pyrite-type palladium diantimonide, point defect Ge_Sb, dopant: Ge, 6.25% by PBEsol -> lattice constant a 6.436 Å, mean distance from the doped site to its 4 nearest neighbours 2.623 Å, change in volume per atom -1.190 %
NbAsP, (100)-oriented film, thickness: approx. 8 Å, indexing: ordered cell by PBEsol -> lattice constant a 3.319 Å, lattice constant b 7.569 Å, mean distance to the nearest neighbour 2.423 Å, height between the outermost atoms 6.342 Å
tetragonal ordered AlAs0.25Sb0.75 in I-42m, point defect Pb_Al, dopant: Pb, 12.5% by r2SCAN -> lattice constant a 6.145 Å, lattice constant c 12.28 Å, mean distance from the doped site to its 4 nearest neighbours 2.915 Å, change in volume per atom 4.494 %
monoclinic ordered Sn0.2Ge0.8 in Cm, point defect P_Sn (site 1 of 2), 1 out of 6 by PBE -> lattice constant a 7.277 Å, lattice constant b 4.187 Å, lattice constant c 17.20 Å, mean distance from the doped site to its 4 nearest neighbours 2.459 Å, change in volume per atom -1.679 %
monoclinic Mo3ReS5Se3 in Pm, point defect As_Se (site 2 of 3), 1 out of 6 by PBE+D3(BJ) -> lattice constant a 5.482 Å, lattice constant b 3.171 Å, lattice constant c 12.32 Å, mean distance from the doped site to its 3 nearest neighbours 2.548 Å, change in volume per atom -0.352 %
trigonal Hf3CN2 in P-3m1, +0.8% biaxial epitaxial strain on (0001), i.e. {111} referred to the cubic parent cell by PBE -> lattice constant a 3.274 Å, lattice constant c 7.880 Å
tetragonal Cs2SnClI5 in I4mm by PBEsol -> lattice constant a 8.131 Å, lattice constant c 11.36 Å, density 4.665 g/cm³, mean distance to the nearest neighbour 3.034 Å, mean distance from Cs to its 12 nearest neighbours 4.051 Å
Sn2S3Te in Imm2 by PBE -> lattice constant a 7.385 Å, lattice constant b 8.020 Å, lattice constant c 10.96 Å, density 4.719 g/cm³, mean distance to the nearest neighbour 2.659 Å, shortest distance between two atoms 2.591 Å
MgZn3O4 in I222, N substituting for O, under -1.5% of biaxial strain in the (100) plane, 1 in 16 by PBE -> lattice constant a 4.545 Å, lattice constant b 4.718 Å, lattice constant c 9.087 Å, mean distance from the doped site to its 4 nearest neighbours 1.980 Å, change in volume per atom 0.120 %
orthorhombic GeC7 in Amm2 by PBE -> lattice constant a 2.704 Å, lattice constant b 5.508 Å, lattice constant c 7.832 Å, density 4.462 g/cm³, mean distance to the nearest neighbour 1.604 Å, mean distance from Ge to its 4 nearest neighbours 1.828 Å
AlGa3N2P2 in Pm by PBEsol -> lattice constant a 5.647 Å, lattice constant b 3.455 Å, lattice constant c 6.163 Å
hexagonal Zr2AlN in P6_3/mmc by PBE -> lattice constant a 3.252 Å, lattice constant c 14.41 Å
BaIn2Al2 in Imm2, Si substituting for Al (4-fold site), 25% Si by PBEsol -> lattice constant a 4.826 Å, lattice constant b 4.781 Å, lattice constant c 11.19 Å, mean distance from the doped site to its 4 nearest neighbours 2.776 Å, change in volume per atom -0.701 %
cubic titanium disulfide by PBE -> lattice constant a 9.817 Å, density 3.145 g/cm³, mean distance to the nearest neighbour 2.433 Å, shortest distance between two atoms 2.433 Å [experiment: TiS2 (CdI2 type, P-3m1): density 3.242 g/cm³ (single crystal, measured density)]
wurtzite ZnO in P63mc by PBEsol -> lattice constant a 3.230 Å, lattice constant c 5.214 Å [experiment: a = 3.25, c = 5.19 Å (zincite)]
MgAl2S2Se2 in I41md, Cl substituting for S, 12.5% Cl by PBEsol -> lattice constant a 7.422 Å, lattice constant c 10.42 Å, mean distance from the doped site to its 4 nearest neighbours 2.675 Å, change in volume per atom 0.964 %
trigonal cadmium metaarsenate in P-31m by PBEsol -> lattice constant a 4.880 Å, lattice constant c 4.889 Å [experiment: a = 4.83, c = 4.87 Å (PbSb2O6 type)]
CrO2, (100) film, about 9 Å thick by PBEsol -> lattice constant a 2.891 Å, lattice constant b 4.394 Å, mean distance to the nearest neighbour 1.824 Å, height between the outermost atoms 8.405 Å
orthorhombic Ni3Fe in Pmmn by PBE -> lattice constant a 4.058 Å, lattice constant b 5.026 Å, lattice constant c 4.350 Å, density 8.681 g/cm³, mean distance to the nearest neighbour 2.488 Å, shortest distance between two atoms 2.485 Å
3C-silicon carbide in F-43m by PBEsol -> lattice constant a 4.357 Å, density 3.220 g/cm³, mean distance to the nearest neighbour 1.887 Å, mean distance from C to its 4 nearest neighbours 1.887 Å [experiment: a = 4.358 Å (β), density 3.17 g/cm³ (zincblende, 300 K)]
PbCdS2 in Pmn21 by PBEsol -> lattice constant a 3.874 Å, lattice constant b 7.093 Å, lattice constant c 6.877 Å, density 6.744 g/cm³, mean distance to the nearest neighbour 2.693 Å, shortest distance between two atoms 2.636 Å
PbTiO3 in Amm2 by PBE -> lattice constant a 3.907 Å, lattice constant b 5.699 Å, lattice constant c 5.868 Å, density 7.703 g/cm³, mean distance to the nearest neighbour 1.981 Å, mean distance from Ti to its 6 nearest neighbours 2.033 Å [experiment: PbTiO3 (tetragonal, P4mm): density 7.999 g/cm³ (single crystal)]
rhombohedral PtNi3Si4 in R3, point defect Ge_Si (next to 6 Ni, 1 Pt and 6 Si), dopant: Ge, 6.25% by LDA -> lattice constant a 6.507 Å, lattice constant c 7.807 Å, mean distance from the doped site to its 13 nearest neighbours 2.693 Å, change in volume per atom 0.814 %
zinc-blende gallium antimonide by PBE -> lattice constant a 6.213 Å, density 5.304 g/cm³, mean distance to the nearest neighbour 2.690 Å, mean distance from Ga to its 4 nearest neighbours 2.690 Å [experiment: a = 6.095 Å (zincblende), density 5.613 g/cm³ (300 K)]